First-principles data

formula	space group	system	measured	theory	calculated E_gap [eV]
ordered Zr0.25Ti0.75O2	Immm	-	-	LAK	2.5
alpha-cristobalite SiO2	P41212	-	SiO2 (phase not stated): band gap 9.0 eV (300 K)	HSE06@PBE	7.3
Pt3 S1 Se4 Te1	Cm	external pressure of 3 GPa	-	r²SCAN+D3(BJ)	0.0
C1 Na4 O6 Zr1	C2	-1.5% biaxial strain parallel to (010)	-	PBE0@PBE	5.9
O5 W1 Zr1	Pm	-	-	HSE06@PBE	2.2
S1 Ti1	P63/mmc	+1.6% uniaxial deformation along [0001], cell otherwise fixed	-	DFT-PBEsol	0.0
As4 Cd1 In4 S1	R3m	-	-	r²SCAN+rVV10	0.0
Ag1 Cl4 Sb1	C2/m	+3% biaxial strain parallel to (100)	-	PBE+D3(BJ)	1.5